| compound | system | method | remark | result |
|---|---|---|---|---|
| V_O containing one H in a-InGaZnO4 | averaged over 4 sites with Ga2Zn1 surroundings | DFT-HSE06 | a learned potential made the glass; not checked against measurements | ΔE per H for filling the vacancy from H2(g), q = 0 (empty) → +1 (filled), EF = E_CBM (negative = favorable) -0.65 eV |
| an O vacancy holding one H in amorphous In-Zn oxide (In:Zn = 2:1) | mean over 6 sites with 3 In around the site | DFT-HSE06 | a learned potential made the glass; not checked against measurements | ΔE per H for filling the vacancy from H2(g), q = 0 (empty) → +1 (filled), EF = E_CBM (negative = favorable) -0.46 eV; ΔE per H for filling the vacancy from H2(g), q = +2 (empty) → +1 (filled), EF = E_CBM (negative = favorable) -0.04 eV |